| compound | symmetry | case | method | remark | result |
|---|---|---|---|---|---|
| Mn2Fe7 | P-31m | - | PET-OMat-S (machine-learned potential) | not the ground state | formation energy per atom 0.08 eV atom⁻¹ |
| HfAl2Mn3 | P4/mmm | +3.6% shear strain between [100] and [001] | PBEsol+DMFT | - | largest long-lived d-shell local moment in the paramagnetic state 2.826 μ_B; largest instantaneous d-electron local moment 3.137 μ_B |
| AcGaF6 | R-3m | at 12 GPa | DFT-PBEsol | - | theoretical band gap 6.62 eV |
| FeRh2In | P4/mmm | at 6 GPa | TASK | - | magnetization M 1.16 Bohr magnetons per atom |
| Na3Tl2InO6 | C2/m | - | r²SCAN+D3(BJ)-ATM | - | formation energy per atom -1.47 eV atom⁻¹ |
| InAl2As3 | I-4m2 | - | DFT-r2SCAN | without LO-TO splitting | highest-frequency Γ mode without LO–TO splitting 377 1/cm |
| Cs3RbNa2As2 | P3m1 | - | DFT-r2SCAN | - | formation energy per atom -0.47 eV atom⁻¹ |
| Rh2PtAl | P4/mmm | - | PET-OMat-S (machine-learned potential) | - | atomic volume 14.3 Å³ per atom |
| Li5H4F | C2/m | - | DFT-PBEsol | - | formation energy per atom -0.94 eV atom⁻¹ |
| In2Ga5AlAs8 | P3m1 | - | DFT-r2SCAN | - | theoretical band gap 0.35 eV |
| WVGe | P4/nmm | - | optB88-vdW | - | atomic volume 14.9 Å³ per atom |
| LaZrCo2Sn2 | P-3m1 | on the lattice of LaZrCo2Ge2 | DFT-HSE06 | - | N(E) within ~0.2 eV of E_F 0.433 states/eV per atom |
| TiBC | P6_3/mmc | on the lattice of ScBC | DFT-r2SCAN | - | ρλ along the c-axis 5.933 10⁻¹⁶ Ω m² |
| Co3Cu | I4/mmm | - | HSE03 | - | magnetization M 1.49 Bohr magnetons per atom |
| Ti5S2Se6Te2 | P3m1 | +2% biaxial strain in the (0001) plane, other dimensions held | r²SCAN+SOC | - | theoretical band gap 0.00 eV |
| TiAgNiAl | F-43m | - | DFT-PBEsol | - | atomic volume 14.3 Å³ per atom |
| Rb2PbCl6 | P-3m1 | on the lattice of Cs2PbCl6 | PET-OMat-S (machine-learned potential) | - | lowest zone-center optical phonon frequency (negative if imaginary) -30.79 1/cm |
| Ta2CoAl3 | R-3m | +1% uniaxial strain along [11-20] | WC | - | atomic volume 14.6 Å³ per atom |
| BaRhCoP2 | I-4m2 | - | PBEsol+SOC | - | N(E) within ~0.2 eV of E_F 0.845 states/eV per atom |
| CaMgVI6 | P312 | - | rVV10 | - | lowest zone-center optical phonon frequency (negative if imaginary) 43.33 1/cm |
| MgYInCu | F-43m | - | DFT-r2SCAN | - | formation energy per atom -0.31 eV atom⁻¹ |
| VNiSb | F-43m | at 2.5 GPa | MACE-MPA-0 (machine-learned potential) | without LO-TO splitting | highest-frequency Γ mode without LO–TO splitting 216 1/cm |
| InAl2B2As5 | R3m | +1.12% shear strain between [11-20] and [0001] | DFT-r2SCAN | - | ΔE vs. the undeformed cell 0.333 meV/atom; shear component of the stress tensor 0.472 GPa |
| LaS2 | C2/m | - | DFT-r2SCAN | - | La-site bond length averaged over the 7 nearest neighbours 2.965 Å |